HfZrO4 (Pc), W on Hf's site next to interstitial H, net spin 1 μB at charge -2 and 0 μB at charge -3, in a metastable form at charge -3 / DFT-HSE06 (remark: such energies were too low in their lab check) / vertical photoionization energy for electron emission from charge state -3 1.12 eV